Computed values

HfTiGeSi3 (100) (C2, no. 5), 8.6 Å film | GGA-PBEsol | electronic density of states near the Fermi level (within about 0.2 eV) 0.473 states/eV per atom
ZrTi2N3 (P-3m1), (10-10) surface, 8.0 Å film | WC | electronic density of states near the Fermi level (within about 0.2 eV) 0.538 states/eV per atom
NiAl4 (001) (I4/m, no. 87), 9.7 Å film | revPBE | electronic density of states near the Fermi level (within about 0.2 eV) 0.326 states/eV per atom
CuSe2 (001) (Pa-3, no. 205), 9.1 Å film | r²SCAN | electronic density of states near the Fermi level (within about 0.2 eV) 0.656 states/eV per atom
CoTi, (110) surface slab, about 12 Å thick | GGA-PBE | electronic density of states near the Fermi level (within about 0.2 eV) 0.973 states/eV per atom
Fe2Co (Fmmm, no. 69) | GGA-PBEsol (remark: doubtful) | electronic density of states near the Fermi level (within about 0.2 eV) 0.793 states/eV per atom
3R-NbSe2 (R3m, no. 160), free-standing 2D crystal, 4 layers | MS2 | electronic density of states near the Fermi level (within about 0.2 eV) 0.846 states/eV per atom
IrPt, (010) surface slab, about 8 Å thick, with Co for the outermost Ir | GGA-PBE | electronic density of states near the Fermi level (within about 0.2 eV) 1.489 states/eV per atom | electron spin polarization in an energy window around EF -15.82 % | max. atomic spin moment ms 1.899 Bohr magnetons
VSnS2Se2 (C2/m), sheet, 1 layer | vdW-DF2 | electronic density of states near the Fermi level (within about 0.2 eV) 0.511 states/eV per atom | electron spin polarization in an energy window around EF 63.68 % | max. atomic spin moment ms 1.076 Bohr magnetons
BaNiS2 (100) (P4/nmm, no. 129), 6.5 Å film | rSCAN (remark: doubtful) | electronic density of states near the Fermi level (within about 0.2 eV) 0.697 states/eV per atom
In2Ga (Fmmm), (010) surface, 11.9 Å film | GGA-PBEsol (remark: doubtful) | electronic density of states near the Fermi level (within about 0.2 eV) 0.488 states/eV per atom
AgAl (11-20) (P-6m2, no. 187), 10.4 Å film | LDA (VWN) (remark: doubtful) | electronic density of states near the Fermi level (within about 0.2 eV) 0.295 states/eV per atom
NaCl-type TbSe (110), 4.1 Å film | GGA-PBEsol (remark: doubtful: the average over energy may be far from the value at the Fermi level itself, and can even change the other way) | electronic density of states near the Fermi level (within about 0.2 eV) 3.759 states/eV per atom
L12 MnPt3 | r²SCAN | electronic density of states near the Fermi level (within about 0.2 eV) 0.725 states/eV per atom | average vF 4.707 10⁵ m/s | electron spin polarization in an energy window around EF 20.21 % | max. atomic spin moment ms 4.089 Bohr magnetons [measured: ordered moment = 3.64 μB (Cu3Au type, for Mn)]
WP (11-20) (P-6m2, no. 187), 8.0 Å film | GGA-PBEsol | electronic density of states near the Fermi level (within about 0.2 eV) 0.754 states/eV per atom
VSnSe4 (C2/m, no. 12), free-standing 2D crystal, 2 layers | r²SCAN | electronic density of states near the Fermi level (within about 0.2 eV) 0.462 states/eV per atom | max. atomic spin moment ms 1.374 Bohr magnetons
MnP-type PdSi (Pnma), (010) surface, 13.8 Å film | GGA-PBEsol | electronic density of states near the Fermi level (within about 0.2 eV) 0.341 states/eV per atom
Hf2S (10-10) (P63/mmc, no. 194), 11.6 Å film | DFT-LDA | electronic density of states near the Fermi level (within about 0.2 eV) 0.733 states/eV per atom
TiRuO4 (100) (Cmmm, no. 65), 6.5 Å film | GGA-PBEsol | electronic density of states near the Fermi level (within about 0.2 eV) 0.685 states/eV per atom | electron spin polarization in an energy window around EF -3.75 %
RuCuAl4 (11-20) (R-3m, no. 166), 6.1 Å film | vdW-DF2 | electronic density of states near the Fermi level (within about 0.2 eV) 0.638 states/eV per atom
RuNiAl3 (110) (I4mm, no. 107), 4.3 Å film | GGA-PBEsol | electronic density of states near the Fermi level (within about 0.2 eV) 0.557 states/eV per atom
WMo (010) (Cmmm, no. 65), 6.8 Å film | GGA-PBE | electronic density of states near the Fermi level (within about 0.2 eV) 0.908 states/eV per atom
AgCu2AuSn2 (100) (I4mm, no. 107), 4.2 Å film | GGA-PBE (remark: doubtful) | electronic density of states near the Fermi level (within about 0.2 eV) 0.460 states/eV per atom
VPdNi (110) (Imm2, no. 44), 10.8 Å film | GGA-PBE | electronic density of states near the Fermi level (within about 0.2 eV) 1.031 states/eV per atom